DFT results

| Compound | Case | Theory | Remark | Result |
|---|---|---|---|---|
| non-crystalline SiO2 with 4.1 surface OH groups per square nanometer | reaction O-[C3H9Si]* + AlEt3 → O-AlEt2* + [C3H9Si]Et (AlEt3 = triethylaluminium) at a full inhibitor layer of (dimethylamino)trimethylsilane (bound by SiMe3(NMe2) + H* → SiC3H9* + C2H7N; 2.8 per nm²), at a gas pressure of 10 Pa, in a 1.45 nm² simulation cell | transition-state theory on rev-vdW-DF2//r2SCAN+rVV10 | not checked against measurements; one patch of a glass that a learned potential made; the slab has a lower form; with estimated vibrations | lg(k/s⁻¹) for the reaction starting from the adsorbed state, 250 °C -8.3 |
| amorphous Si3N4 with 4.3 NH2 and 4.3 NH per nm² | reaction [CHO2]* + MoCl5 → Cl* + [CHO2]MoCl4 at a full inhibitor layer of HCOOH (bound by HCOOH + NH2* → CHO2* + NH3; 4.3 per nm²), less one molecule per cell,, 1.16 nm² cell, gas at 10 Pa | transition-state theory on HSE06-D3(BJ)//r2SCAN+rVV10 | not checked against measurements; an unconfirmed saddle; its edge-sharing tetrahedra may be unusually reactive; one patch of a glass that a learned potential made; the slab has a lower form; with estimated vibrations | lg(k/s⁻¹) for the reaction starting from the adsorbed state, 400 °C -0.8 |
| W (110), bare | reaction HfCp2Me2 → Hf(C5H5)2Me* + Me* (HfCp2Me2 = bis(cyclopentadienyl)dimethylhafnium) at a full inhibitor layer of ethanol (bound by EtOH → C2H5O* + ½ H2; 6.7 per nm²), at a gas pressure of 10 Pa, in a 1.48 nm² simulation cell | transition-state theory on optB88-vdW//r2SCAN+rVV10 | not checked against measurements; its electronic state is in doubt; the inhibitors move aside, over an unknown barrier; with estimated vibrations | lg(k/s⁻¹) for the reaction starting from the adsorbed state, 250 °C -23.6 |
| non-crystalline HfO2 with 6.7 surface OH groups per square nanometer | reaction [C5H13O2Si]* + Ru(EtCp)2 → EtCp* + [C5H13O2Si]Ru(EtCp)* (Ru(EtCp)2 = bis(ethylcyclopentadienyl)ruthenium) at a full inhibitor layer of trimethoxy(propyl)silane (bound by Si(nPr)(OMe)3 + H* → SiC5H13O2* + CH4O; 2.5 per nm²), at a gas pressure of 10 Pa, in a 1.19 nm² simulation cell | transition-state theory on HSE06-D3(BJ)//r2SCAN+rVV10 | not checked against measurements; from a constrained structure, not a true saddle; one patch of a glass that a learned potential made; with estimated vibrations | lg(k/s⁻¹) for the reaction starting from the adsorbed state, 250 °C -35.3 |
| bare Ru(0001) | reaction Ru(PhEt)(Et-chd) → Ru(PhEt)* + Et-chd* (Ru(PhEt)(Et-chd) = (1-ethyl-1,4-cyclohexadiene)(ethylbenzene)ruthenium) at a full inhibitor layer of acetic acid (bound by AcOH → C2H3O2* + ½ H2; 7.6 per nm²), less one molecule per cell,, 1.57 nm² cell, gas at 10 Pa | transition-state theory on rev-vdW-DF2//r2SCAN+rVV10 | not checked against measurements; a surface atom is drawn up, over an unknown barrier; from a constrained structure, not a true saddle; its electronic state is in doubt; with estimated vibrations | lg(k/s⁻¹) for the reaction starting from the adsorbed state, 250 °C -59.4 |
| amorphous Al2O3 with 7.2 OH per nm², carrying the product of MoF6 → MoF5* + F* (with one of the surface's O pulled off it and onto the Mo in the product's settled form, so that the unit has no bond to the surface) | reaction MoOF5* + H2 → MoHF5(OH)*, at a gas pressure of 10 Pa, in a 1.11 nm² simulation cell | transition-state theory on HSE06-D3(BJ)//r2SCAN+rVV10 | not checked against measurements; one patch of a glass that a learned potential made; the precursor's own reaction is doubtful; the slab has a lower form; with estimated vibrations | lg(k/s⁻¹) for the reaction starting from the adsorbed state, 250 °C -12.2 |
| Cu2O(100) slab with 5.6 bridge-bonded OH per nm² (native Cu oxide model) | reaction O-[C4H12NSi]* + Hf(NMe2)4 → O-Hf(NMe2)3* + [C4H12NSi]NMe2 (Hf(NMe2)4 = tetrakis(dimethylamido)hafnium) at a full inhibitor layer of bis(dimethylamino)dimethylsilane (bound by SiMe2(NMe2)2 + H* → SiC4H12N* + C2H7N; 1.4 per nm²), at a gas pressure of 10 Pa, in a 1.43 nm² simulation cell | transition-state theory on rev-vdW-DF2//r2SCAN+rVV10 | not checked against measurements; a higher saddle may lie on the way; an unconfirmed saddle; other bonds change too; with estimated vibrations | lg(k/s⁻¹) for the reaction starting from the adsorbed state, 250 °C -7.2 |
| Cu (111), bare | reaction [C2H5O]* + RuCp2 → C5H5* + [C2H5O]Ru(C5H5) (RuCp2 = bis(cyclopentadienyl)ruthenium) at a full inhibitor layer of ethanol (bound by EtOH → C2H5O* + ½ H2; 4.7 per nm²), at a gas pressure of 10 Pa, in a 1.48 nm² simulation cell | transition-state theory on rev-vdW-DF2//r2SCAN+rVV10 | not checked against measurements; a lower path may exist; an inhibitor lifts off the surface, over an unknown barrier; from a constrained structure, not a true saddle; the true top may be higher; with estimated vibrations | lg(k/s⁻¹) for the reaction starting from the adsorbed state, 250 °C -14.8 |